First-principles data

pristine Co(0001), surface Co atom (bonded to H and 9 Co, and to B of the adsorbate; level with the adsorbate-free surface's top heavy atom; one of 2 alike) beside reacted B2H6 (split into B2H5 (on Co) and H (on Co)), at a coverage of 1.19/nm² by RPBE ΔSCF on r2SCAN+rVV10 geometries (remark: its lab check passed, but had no case like this; its calibration, in a metal, may not carry over; other products may be lower; about the mean of a spin-split line) -> cobalt 2p3/2 electron binding energy below the Fermi level after calibration against a single experimental peak 778.29 eV